Calculated properties

| Formula | Case | Method | Remark | Ionization energy [eV] |
|---|---|---|---|---|
| Ge2SSe | atomically thin sheet | GGA-PBE | - | 4.70 |
| WS2 | atomically thin sheet | revPBE | - | 5.63 |
| HfSSe | atomically thin sheet | r2SCAN+SOC | - | 6.80 |
| Bi2Se3 | atomically thin sheet, in-plane εxx = εyy = +1% | HSE | - | 6.48 |
| BiSbSeTe2 | atomically thin sheet, +4.5% in-plane uniaxial strain perpendicular to the shortest lattice vector | GGA-PBEsol | - | 5.16 |
| WMoS2Se2 | atomically thin sheet, in-plane εxx = εyy = +1.6% | r2SCAN+rVV10 | doubtful | 5.54 |
| HfTiS2Se2 | sheet | PW91 | - | 5.64 |
| SnPtS4 | atomically thin sheet, in-plane εxx = εyy = -1% | GGA-PBEsol | - | 6.19 |
| TiCrCl6 | sheet | PBE+D2 | - | 5.22 |
| KI | atomically thin sheet, constrained to the TlI lattice | GGA-PBE | - | 5.82 |
| Mo2SSe3 | atomically thin sheet, in-plane εxx = εyy = +0.75% | GGA-PBEsol | doubtful | 5.36 |
| MgSnO2 | atomically thin sheet | PBE+D3(BJ) | doubtful | 3.73 |